At the r²SCAN level, W in place of Si at the coincidence heterointerface of tetragonal WSi2(110) and Si-terminated zinc-blende (3C) SiC(111) (one antisite atom per 0.71 nm², matched at 4:9 surface cells, rotated by 0.2°, SiC strained by -1.7% and -2.5%) (remark: not checked against measurements; an idealized interface, with no sites tried inside the SiC; includes a transfer of charge that parted faces wouldn't have) shows a free-surface segregation energy from a substitutional site in bulk WSi2 (negative if bound) (antisite atom on the SiC fracture surface) of -0.41 eV.